Compound & System & Method & Remark & ΔE_elec of reaction [eV] & Reaction free energy at 200 °C with each gas at 1 bar [eV] & Reaction free energy at 300 °C with each gas at 1 bar [eV] & Reaction free energy at 400 °C with each gas at 1 bar [eV] \\
\hline
reaction Ru(C6H6)(chd)(g) + 31/2 O2(g) → Ru(s) + 12 CO2(g) + 7 H2O(g) & chd: 1,3-cyclohexadiene & RPBE//rev-vdW-DF2 & this method missed its lab check, putting depositions too far uphill & -64.29 & -65.37 & -65.68 & -66.00 \\
reaction MoOCl4(g) + 4/3 Al(CH3)3(g) → Mo(s) + 4/3 AlCl3(g) + CO(g) + 3/2 H2(g) + 3 CH3(g) & - & optB88-vdW//rev-vdW-DF2 & this method missed its lab check, putting depositions too far uphill & 4.21 & 0.87 & 0.29 & -0.29 \\
the reaction 29/4 NiSi2(s) + NiCp(NO)(g) → 1/4 Si3N4(s) + 33/4 NiSi(s) + 1/2 SiO2(s) + 5 SiC(s) + 5/2 H2(g) & - & rev-vdW-DF2 & this method missed its lab check, putting depositions too far uphill & -11.01 & -11.57 & -11.58 & -11.60 \\
reaction Al(CH3CH(CH2)CH3)3(g) + IrH(PF3)4(g) → IrAl(s) + 3 CH3C(CH2)CH3(g) + 4 PF3(g) + 2 H2(g) & - & rev-vdW-DF2 & this method missed its lab check, putting depositions too far uphill & 2.22 & -3.50 & -4.54 & -5.58 \\
the reaction MoF5(g) + 13/2 SiH3Cl(g) → MoSi2(s) + 5/4 SiF4(g) + 13/4 SiCl2(g) + 39/4 H2(g) & - & RPBE//rev-vdW-DF2 & this method missed its lab check, putting depositions too far uphill & -2.35 & -6.14 & -6.84 & -7.55 \\
reaction Ir(acac)(CO)2(g) → Ir(s) + 3/2 C2H2(g) + 4 CO(g) + 2 H2(g) & acac: acetylacetonate & rev-vdW-DF2 & this method missed its lab check, putting depositions too far uphill & 8.03 & 2.69 & 1.74 & 0.80 \\
reaction 1/2 [RhCl(PF3)2]2(g) + 1/6 (CH3)2NNH2(g) → Rh(s) + 2 PF3(g) + 1/3 HCN(g) + HCl(g) & - & RPBE//rev-vdW-DF2 & this method missed its lab check, putting depositions too far uphill & 1.32 & -0.92 & -1.33 & -1.74 \\
gas-to-solid reaction forming one NbSi2(s) from NbCl5(g) and 13/2 SiH3Cl(g), with 5/4 SiCl4(g), 13/4 SiH2Cl2(g) and 13/2 H2(g) as by-products & - & rev-vdW-DF2 & this method missed its lab check, putting depositions too far uphill & -2.70 & -4.30 & -4.59 & -4.89 \\
the reaction 2 [AlI3]2(g) + 1/2 [ScI3]2(g) + 6 H2(g) → Al3Sc(s) + AlI3(g) + 12 HI(g) & - & rev-vdW-DF2 & this method missed its lab check, putting depositions too far uphill & 13.20 & 9.57 & 8.91 & 8.26 \\
reaction NiCp(NO)(g) + 2 SiH4(g) → NiSi2(s) + CpH(g) + 7/2 H2(g) + NO(g) & - & RPBE//rev-vdW-DF2 & this method missed its lab check, putting depositions too far uphill & 0.04 & -1.44 & -1.73 & -2.02 \\
reaction Ru(s) + SiH4(g) → RuSi(s) + 2 H2(g) & - & RPBE//rev-vdW-DF2 & not checked against measurements & -1.21 & -1.73 & -1.83 & -1.93 \\
reaction Ti(N(CH3)2)3Cp(g) + Si2Cl6(g) + 4 H2(g) → TiSi2(s) + 3 CH3NCH2(g) + 5/2 C2H4(g) + 6 HCl(g) & - & r2SCAN+rVV10//rev-vdW-DF2 & this method missed its lab check, putting depositions too far uphill & 9.23 & 4.66 & 3.76 & 2.87 \\
reaction CoCp(CO)2(g) + 3 SiH2Cl2(g) → CoSi2(s) + SiCl2(g) + 5/2 C2H2(g) + 2 CO(g) + H2(g) + 4 HCl(g) & - & rev-vdW-DF2 & this method missed its lab check, putting depositions too far uphill & 9.79 & 4.94 & 4.03 & 3.11 \\
reaction 3 Mo(PF3)6(g) + 4/3 SiH3Cl(g) → Mo3Si(s) + 1/3 SiCl4(g) + 18 PF3(g) + 2 H2(g) & - & RPBE//rev-vdW-DF2 & this method missed its lab check, putting depositions too far uphill & 4.29 & -9.33 & -11.88 & -14.39 \\
reaction 2 Ru(dmbd)(CO)3(g) + 9 SiH2Cl2(g) → Ru2Si3(s) + 6 SiHCl3(g) + 4 CH3CCH(g) + 6 CO(g) + 8 H2(g) & dmbd: 2,3-dimethylbutadiene & rev-vdW-DF2 & this method missed its lab check, putting depositions too far uphill & 9.64 & 0.09 & -1.62 & -3.34 \\
reaction NiCl2(g) + SiH3Cl(g) → NiSi(s) + Cl2(g) + H2(g) + HCl(g) & - & RPBE//rev-vdW-DF2 & this method missed its lab check, putting depositions too far uphill & 0.60 & 0.26 & 0.20 & 0.14 \\
reaction Ta(N(CH3)2)5(g) + 3 Al(CH3CH(CH2)CH3)3(g) → Al3Ta(s) + 9/2 CH3CH(CH3)CH3(g) + 9/2 CH3C(CH2)CH3(g) + 5 CH3NCH2(g) + 5/2 H2(g) & - & RPBE//rev-vdW-DF2 & this method missed its lab check, putting depositions too far uphill & 2.16 & -7.93 & -9.80 & -11.65 \\